Simulation summary

Formula & Symmetry & Case & Theory & Remark & Result \\
\hline
Ir(10-11) surface & R-3m & 11.7 Å thick film & vdW-DF-C09 & doubtful: it includes the strain energy of another functional's geometry & surface energy γ 3.4 J m⁻² \\
LaTaN$_2$O & Fmmm & - & r2SCAN & - & V/N 13 Å³/atom \\
In$_5$Ga$_2$P$_7$ & R3m & Sn$_\text{Ga}$ (site 1 of 2), 1 out of 6 & HSE06 & doubtful: a missing or small moment may come from starting with too little spin, or none & total spin moment m$_s$ of the cell 0.002 μ_B; largest single-site spin moment (m$_{max}$) 0.000 μ_B \\
Pd$_2$AsTe & P-6m2 & - & optB86b-vdW & - & mean density of states in a window of roughly ±0.2 eV centred on E$_F$ 0.532 states/eV per atom \\
Ca$_2$Cu$_3$ZnGe$_4$ & P-4m2 & neutral V$_\text{Ca}$, supercell size: 30 atoms & LDA & - & mean density of states in a window of roughly ±0.4 eV centred on E$_F$ 0.360 states/eV per atom \\
SrCuCo2F8 & Cmmm & (010) facet, t_film = 10.8 Å & HISS & - & calculated energy band gap 3.5 eV \\
MgPt$_2$In(100) surface & I4/mmm & 4.2 Å thick film & r2SCAN & - & electron work function 4.0 eV \\
Nb$_6$Mn$_5$Ru(001) surface & Immm & 12.9 Å thick film & HISS & doubtful: it includes the strain energy of another functional's geometry & surface energy γ 3.6 J m⁻² \\
Hf$_6$FeNi & C2/m & neutral V$_\text{Fe}$, supercell size: 32 atoms & r2SCAN & - & mean outward NN displacement Δr around the defect -0.022 Å; largest displacement of a host atom 0.085 Å \\
MgCdS$_2$(11-20) surface & R3m & 6.1 Å thick film & TASK & - & E$_{vac}$ − E$_{CBM}$ 2.4 eV \\
NaBaScSi$_2$O$_7$ & P2$_1$/m & neutral V$_\text{O}$ (site 2 of 5), supercell size: 24 atoms & HSE06 & - & calculated largest spacing between adjacent energy levels near the Fermi level 3.950 eV; calculated electronic gap between occupied and empty levels 3.950 eV \\
GaAl$_4$AsSb$_4$(100) surface & Imm2 & 8.6 Å thick film & PBEsol & - & E$_{vac}$ − E$_{CBM}$ 4.2 eV \\